Computed values

Cd₂Pb₄Se₃S₃ [P1, triclinic] | HSE06 hybrid DFT | calculated minimum vertical band gap: 1.824 eV